Crystal & Space group & Case & Method & Remark & Log10 of the vacancies per host atom needed to trap half of the F (100 °C) & Log10 of the vacancies per host atom needed to trap half of the F (400 °C) & Log10 of the vacancies per host atom needed to trap half of the F (800 °C) \\
\hline
Mo$_3$Al & Pm-3n & F at a vacancy trap on the Mo sublattice & r2SCAN & not checked against measurements & -43.5 & -24.5 & -15.7 \\
HfN & Fm-3m & F at a vacancy trap on the Hf sublattice & r2SCAN+rVV10 on rescaled r2SCAN geometries & not checked against measurements & -22.5 & -13.0 & -8.6 \\
IrAl & Pm-3m & F at a vacancy trap on the Ir sublattice & r2SCAN & not checked against measurements; the real crystal is probably full of vacancies, unlike this ideal one & -48.1 & -27.2 & -17.4 \\
IrO$_2$ & P4$_2$/mnm & F at a vacancy trap on the Ir sublattice & r2SCAN & not checked against measurements & -19.1 & -10.8 & -6.9 \\
Ta2N & P-31m & F trapped at a vacancy of Ta & RPBE on rescaled r2SCAN geometries & not checked against measurements & -35.3 & -19.8 & -12.7 \\
OsAl & Pm-3m & F trapped at a vacancy of Al & RPBE on rescaled r2SCAN geometries & not checked against measurements; the lone vacancy reconstructs, with one Os atom moved from its own site to a site of Al & -43.5 & -24.4 & -15.5 \\
RuAl & Pm-3m & F trapped at a vacancy of Al & RPBE on rescaled r2SCAN geometries & not checked against measurements; the lone vacancy reconstructs, with one Ru atom moved from its own site to a site of Al & -40.9 & -22.8 & -14.4 \\
WN & Pm-3m & F at a vacancy trap on the N sublattice & r2SCAN & not checked against measurements; the lowest interstitial has a host atom off its site, which may take a high barrier to reach; in the undisturbed crystal it would dissolve less, bind to vacancies much more strongly and perhaps move faster & -43.9 & -24.2 & -15.0 \\
Ni3Si & Pm-3m & F trapped at a vacancy of Ni & RPBE on rescaled r2SCAN geometries & not checked against measurements & -29.9 & -17.1 & -11.1 \\
Ti & P63/mmc & F trapped at a vacancy & r2SCAN & not checked against measurements & -9.4 & -5.6 & -3.8 \\
Rh & Fm-3m & one fluorine atom captured by a single vacancy & PBEsol on rescaled r2SCAN geometries & not checked against measurements & -51.6 & -29.6 & -19.4 \\
Ti$_2$N & P4$_2$/mnm & F at a vacancy trap on the Ti sublattice & r2SCAN+rVV10 on rescaled r2SCAN geometries & not checked against measurements & -18.2 & -10.3 & -6.6 \\
ZrN & Fm-3m & F at a vacancy trap on the N sublattice & PBEsol on rescaled r2SCAN geometries & not checked against measurements & -45.3 & -25.5 & -16.4 \\
ScAl & Pm-3m & F trapped at a vacancy of Sc & RPBE on rescaled r2SCAN geometries & not checked against measurements & -4.8 & -3.0 & -2.1 \\
Pd2Si & P-62m & F trapped at a vacancy of Si, the lowest of the inequivalent Si sites & r2SCAN+rVV10 on rescaled r2SCAN geometries & not checked against measurements & -11.2 & -6.5 & -4.4 \\
Ni$_2$Si & Pnma & F at a vacancy trap on the Ni sublattice, the lowest of the inequivalent Ni sites & RPBE on rescaled r2SCAN geometries & not checked against measurements & -26.1 & -14.6 & -9.3 \\
Ag & Fm-3m & one fluorine atom captured by a single vacancy & PBEsol on rescaled r2SCAN geometries & not checked against measurements; it has a very soft mode at the vacancy, so its vibrations are rough & -24.3 & -14.6 & -10.1 \\
TaN & P-62m & F at a vacancy trap on the Ta sublattice, the lowest of the inequivalent Ta sites & r2SCAN+rVV10 on rescaled r2SCAN geometries & not checked against measurements & -26.7 & -15.2 & -9.9 \\
TiN & Fm-3m & F at a vacancy trap on the N sublattice & r2SCAN+rVV10 on rescaled r2SCAN geometries & not checked against measurements & -78.5 & -43.9 & -27.9 \\
Ta & Im-3m & F trapped at a vacancy & PBEsol on rescaled r2SCAN geometries & not checked against measurements & -29.3 & -16.4 & -10.4 \\
Al$_3$Sc & Pm-3m & F at a vacancy trap on the Sc sublattice & RPBE on rescaled r2SCAN geometries & not checked against measurements & -12.8 & -7.3 & -4.7 \\
RhAl & Pm-3m & F at a vacancy trap on the Rh sublattice & r2SCAN+rVV10 on rescaled r2SCAN geometries & not checked against measurements & -39.8 & -22.7 & -14.8 \\